DFT results

Crystal & Symmetry & Method & Remark & ω$_{max}$(Γ) [cm-1] \\
\hline
HfGeN$_{2}$O & Cc & MACE-MPA-0 (machine-learned potential) & without LO-TO splitting & 685 \\
La$_{6}$RhSn$_{2}$ & P$\bar{6}$2m & PET-OMat-S (machine-learned potential) & doubtful: it relaxed to a cell whose proportions differ from the given one's by over 8%; without LO-TO splitting & 121 \\
Mg$_{3}$Y$_{3}$Pd$_{2}$Au & P$\bar{6}$2m & PET-MAD-S 1.6 (machine-learned potential) & without LO-TO splitting & 278 \\
MgCd$_{3}$SSe$_{3}$ & Cm & PET-MAD-S 1.6 (machine-learned potential) & without LO-TO splitting & 314 \\
Au$_{5}$Ag$_{2}$In$_{3}$ & C2/c & MACE-MPA-0 (machine-learned potential) & without LO-TO splitting & 139 \\
MgPd$_{6}$Ga$_{8}$ & R$\bar{3}$ & PBEsol & without LO-TO splitting & 324 \\
Nb$_{8}$Pt & I4/mmm & SevenNet-l3i5 (machine-learned potential) & without LO-TO splitting & 187 \\
Nb$_{2}$AgF$_{12}$ & P$\bar{1}$ & rVV10 & without LO-TO splitting & 698 \\